We ran r2SCAN+rVV10 on the reaction O-[C6H11]* + HfCl4 → O-HfCl3* + [C6H11]Cl* at a full inhibitor layer of 3-hexyne (bound by hexyne + H* → C6H11*; 2.8 per nm²), less one molecule per cell, on wurtzite CoO(0001) with 5.7 bridging OH per nm² (a model of cobalt's native oxide) (1.40 nm² cell) (remark: an unconfirmed saddle) and found that its transition-state C–Cl distance (reacting atoms) is 1.84 angstrom, its transition-state Hf–O distance (reacting atoms) is 1.93 angstrom, its transition-state C–O distance (reacting atoms) is 1.95 angstrom and its transition-state Hf–Cl distance (reacting atoms) is 2.83 angstrom.